DFT results

PET-OMAD-S (machine-learned potential) gives BeHfSi (P6_3/mmc, no. 194) an atomic volume of 14 Å3/atom. PBEsol gives TaPd2 (Immm, no. 71) a transverse wave speed cT in a polycrystalline solid of 2.466 km/s and an elastic Debye temperature θD of 332.0 K. rev-vdW-DF2 gives CsCl-type RhMg (Pm-3m) a direction-averaged Drude plasma frequency of 6.940 eV and a ⟨ρλ⟩ (orientational average) of 7.789 10⁻¹⁶ Ω m². PBEsol predicts that KScTe2 (R-3m, no. 166) (remark: without LO-TO splitting) has a highest Γ-point phonon frequency of 237 cm-1.